According to r2SCAN, ordered Cd0.875Hg0.125Se (P3m1) (remark: without LO-TO splitting) has a top optical phonon of 200 cm-1.